Calculated properties

| compound | symmetry | case | method | remark | isotropic ²⁹Si hyperfine parameter A<sub>iso</sub> [MHz] | ²⁹Si anisotropic hyperfine parameter b (with A∥ = a + 2b) [MHz] |
|---|---|---|---|---|---|---|
| diamond cubic Si | Fd-3m | S on Si's site next to interstitial O, charge +1, spin 1/2, about C1 symmetry, nucleus: Si with 4 Si at 2.35 to 2.36 Å, 5.75 Å from the atom with the most spin | PBEsol on HSE06 geometries | the isotropic part lacks core polarization | -26.6 | -1.49 |